* AlLaSeS [Pm, #6]: PBEsol lowest optical phonon frequency at Γ (imaginary shown as negative) 114.2 cm⁻¹
* PbCdAs$_2$ [P$\bar{4}$m2, #115]: PET-OMAD-S (machine-learned potential) (remark: metallic, and in good metals electrons carry most of the heat; the lattice part leaves out scattering by electrons, so may be too high) lowest optical phonon frequency at Γ (imaginary shown as negative) 35.62 cm⁻¹, isotropic average of the lattice thermal conductivity tensor at room temperature 5.456 W/(m K), lattice thermal conductivity κ$_⊥$ (normal to c) at room temperature 5.767 W/(m K), phonon thermal conductivity along the c-axis at room temperature 4.833 W/(m K), direction-averaged lattice contribution to the thermal conductivity at room temperature with every element isotopically pure 5.506 W/(m K)